Computed values

Q: What does SCAN give for VNbO₄ (space group P4̄m2) (under 6 GPa)?
A: The electronic DOS in a window of about ±0.2 eV centered on the Fermi energy is 0.041 states/eV per atom, the spin polarization P close to the Fermi level is 67.06 % and the max. atomic spin moment m_s is 1.817 μ_B.

Task: estimate the GGA-PBEsol result for SrSc₂TiO₆ (space group R32).
Answer: density 4.306 g/cm3, average nearest-neighbor distance 1.957 Å, lattice parameter a 5.529 Å, c lattice constant 14.04 Å and mean Ti-site bond distance (CN = 3) 1.828 Å

Task: estimate the GGA-PBE result for In₂Te₅ (space group I4/m).
Answer: CBM effective mass 0.30 m_e

Q: What does GGA-PBEsol give for layered α-LiAlO₂ ((0001)-plane biaxial strain: -1%)?
A: The static dielectric constant ε_0 is 10.7.